First-principles data

| Crystal | Space group | System | Method | Calculated bandgap [eV] |
|---|---|---|---|---|
| Cd$_{4}$Mg$_{2}$S$_{3}$Se$_{3}$ | P3m1 | at p = 1.5 GPa | B3PW91 | 2.46 |
| AuCa$_{2}$CuGa | Cm | - | HSE | 0.00 |